Computed values

Within EAM (force field), Mo4Pd5Pt3 [C2] is found to have a transverse acoustic velocity vT in polycrystalline form of 1.499 km/s and a ΘD (elastic) of 202.9 K. Within r²SCAN, ordered BaSn0.75Ge2.25 [Cm] is found to have a transverse acoustic velocity vT in polycrystalline form of 2.149 km/s and a ΘD (elastic) of 236.9 K. Fe2Ir3Zn [P4/mmm] was studied in GGA-PBEsol, where its transverse acoustic velocity vT in polycrystalline form equals 2.845 km/s and its ΘD (elastic) equals 403.6 K. Within MACE-MPA-0 (machine-learned potential), Cu4Zn2SiGeS8 [Amm2] is found to have a transverse acoustic velocity vT in polycrystalline form of 2.786 km/s and a ΘD (elastic) of 349.2 K. V14PdIr [Pm-3m] was studied in MACE-MPA-0 (machine-learned potential), where its transverse acoustic velocity vT in polycrystalline form equals 2.740 km/s and its ΘD (elastic) equals 385.6 K. Within PET-MAD-S 1.6 (machine-learned potential), Pd3AuCu2Sn8 [Pm] is found to have a transverse acoustic velocity vT in polycrystalline form of 1.705 km/s and a ΘD (elastic) of 206.1 K. Ba2N6BrCl [Pm] was studied in MACE-MPA-0 (machine-learned potential), where its transverse acoustic velocity vT in polycrystalline form equals 2.291 km/s and its ΘD (elastic) equals 276.2 K. Within MACE-MPA-0+D3(BJ) (machine-learned potential), Zn2Al3GaSe8 [R-3m] is found to have a transverse acoustic velocity vT in polycrystalline form of 2.502 km/s and a ΘD (elastic) of 302.2 K. BaLaSr2Zn [Cmcm] was studied in SevenNet-l3i5 (machine-learned potential), where its transverse acoustic velocity vT in polycrystalline form equals 1.571 km/s and its ΘD (elastic) equals 148.3 K. Within GGA-PBEsol, CoPt4Pd [P4/mmm] is found to have a transverse acoustic velocity vT in polycrystalline form of 2.190 km/s and a ΘD (elastic) of 302.5 K. Ba4MgAgSn4 [Cm] was studied in PET-OMat-S (machine-learned potential), where its transverse acoustic velocity vT in polycrystalline form equals 1.806 km/s and its ΘD (elastic) equals 182.2 K. Within GGA-PBEsol, Mg2TaN3 [C2/m] is found to have a transverse acoustic velocity vT in polycrystalline form of 4.431 km/s and a ΘD (elastic) of 668.9 K. BaSrInGaO5 [Cm] was studied in MACE-MPA-0 (machine-learned potential), where its transverse acoustic velocity vT in polycrystalline form equals 2.794 km/s and its ΘD (elastic) equals 369.9 K. Zn5Cd3S2Se4Te2 [Cm] was studied in Stillinger-Weber (force field), where its transverse acoustic velocity vT in polycrystalline form equals 2.464 km/s and its ΘD (elastic) equals 279.1 K. Within PET-OMat-S (machine-learned potential), Ti3Rh6FeCo2 [C2/m] (remark: not the ground state) is found to have a transverse acoustic velocity vT in polycrystalline form of 3.058 km/s and a ΘD (elastic) of 424.4 K. Ir4CoAl5 [P4/mmm] was studied in GGA-PBEsol, where its transverse acoustic velocity vT in polycrystalline form equals 3.243 km/s and its ΘD (elastic) equals 457.3 K.